First-principles data

compound	space group	system	theory	result
PtS	P4_2/mmc	-	a model fitted to full electron-phonon transport (PBEsol, on bands fitted to HSE06's, with spin-orbit coupling)	optimal orientation-averaged p-type S²σ from a model fitted to full e-ph matrix elements 43 μW/(cm K²); n-type PF_max (averaged over directions, model fitted to full electron-phonon matrix elements) 43 μW/(cm K²)
half-Heusler LuNiSb	F-43m	carriers: holes	a model fitted to full electron-phonon transport (PBEsol, on bands fitted to HSE06's, with spin-orbit coupling)	optimal orientation-averaged p-type S²σ from a model fitted to full e-ph matrix elements 49 μW/(cm K²)
W4Te2Se3S3	R3m	carriers: holes	a model fitted to full electron-phonon transport (PBEsol, on bands fitted to HSE06's, with spin-orbit coupling)	optimal orientation-averaged p-type S²σ from a model fitted to full e-ph matrix elements 21 μW/(cm K²)
zinc blende BP	F-43m	carriers: both	a model fitted to full electron-phonon transport (PBEsol, on bands fitted to HSE06's, with spin-orbit coupling)	optimal orientation-averaged p-type S²σ from a model fitted to full e-ph matrix elements 120 μW/(cm K²)
w-BN	P63mc	carriers: holes	a model fitted to full electron-phonon transport (PBEsol, on bands fitted to HSE06's, with spin-orbit coupling)	optimal orientation-averaged p-type S²σ from a model fitted to full e-ph matrix elements 130 μW/(cm K²)
CdBe5Se6	Cm	carriers: holes	a model fitted to full electron-phonon transport (PBEsol, on bands fitted to HSE06's, with spin-orbit coupling)	optimal orientation-averaged p-type S²σ from a model fitted to full e-ph matrix elements 9.5 μW/(cm K²)
SnSi	F-43m	carriers: holes	a model fitted to full electron-phonon transport (PBEsol, on bands fitted to HSE06's, with spin-orbit coupling)	optimal orientation-averaged p-type S²σ from a model fitted to full e-ph matrix elements 47 μW/(cm K²)
CuBTe2	I-42d	carriers: holes	a model fitted to full electron-phonon transport (PBEsol, on bands fitted to HSE06's, with spin-orbit coupling)	optimal orientation-averaged p-type S²σ from a model fitted to full e-ph matrix elements 59 μW/(cm K²)
LiAl3SnSb2	Imm2	carriers: holes	a model fitted to full electron-phonon transport (PBEsol, on bands fitted to HSE06's, with spin-orbit coupling)	optimal orientation-averaged p-type S²σ from a model fitted to full e-ph matrix elements 28 μW/(cm K²)
TlYS2	R-3m	carriers: both	a model fitted to full electron-phonon transport (PBEsol, on bands fitted to HSE06's)	optimal orientation-averaged p-type S²σ from a model fitted to full e-ph matrix elements 2.9 μW/(cm K²)
cinnabar-type HgSe	-	-	a model fitted to full electron-phonon transport (PBEsol, on bands fitted to HSE06's, with spin-orbit coupling)	optimal orientation-averaged p-type S²σ from a model fitted to full e-ph matrix elements 14 μW/(cm K²)
ordered Ga0.5Al0.5N	Pmc2_1	carriers: holes	a model fitted to full electron-phonon transport (PBEsol, on bands fitted to HSE06's, with spin-orbit coupling)	optimal orientation-averaged p-type S²σ from a model fitted to full e-ph matrix elements 25 μW/(cm K²)